Task: estimate the DFT (PBEsol) result for intermetallic Cu2AuAg6Sn3 (C2/m) (remark: doubtful: the cell and its end members may not have kept one structure).
Answer: ΔH_mix relative to AuAg2Sn (P4/mmm) and CuAg2Sn (P4/mmm) 5.828 meV per atom